DFT results

## InBa3 in P6_3/mmc
r²SCAN results
Ba 5d projected DOS at the Fermi level (states/eV per Ba atom): 0.40
In 5s projected DOS at the Fermi level (states/eV per In atom): 0.006
In 5p projected DOS at the Fermi level (states/eV per In atom): 0.35

## Ag6In in R-3
r²SCAN results
Ag 4d projected DOS at the Fermi level (states/eV per Ag atom): 0.043
In 5s projected DOS at the Fermi level (states/eV per In atom): 0.099
In 5p projected DOS at the Fermi level (states/eV per In atom): 0.55